| formula | system | method | remark | log10 of the per-bond transition state theory rate in s⁻¹ at 80 °C in 1 M etchant |
|---|---|---|---|---|
| the aqueous cleavage of the Si-F bond of SiH(SiH3)2-F (a cluster model of silicon after a halogen's etch) by OH⁻ | 3 further explicit waters, etchant at 1 mol/L, associative path | PBE0-D3(BJ)/SMD//B3LYP-D4 | this method missed its lab check; the change with temperature is unreliable; rough, as its top isn't a saddle | 5.8 |